Computed values

## Y<sub>2</sub>Pt<sub>4</sub>ZnIn<sub>3</sub> (P-4m2)
SevenNet-0 (machine-learned potential) results
elastic constant C11: 95.72 GPa
elastic constant C12: 104.3 GPa
elastic constant C13: 97.76 GPa
elastic constant C33: 161.9 GPa
elastic constant C44: 13.01 GPa

## NbCo<sub>4</sub>Al<sub>5</sub> (P4/mmm)
PBEsol+DMFT results
theoretical band gap: 0.0 eV